Computed values

TASK run on O vacancy near the Al2O3/As-terminated In0.5Ga0.5As(001) interface, located 2.8 Å into the amorphous Al2O3 film from interface 1, the upper As-terminated (001) In0.5Ga0.5As surface (remark: one site in one model; shallow levels aren't counted) finished: stable charge across the gap of In0.5Ga0.5As = 0.00 e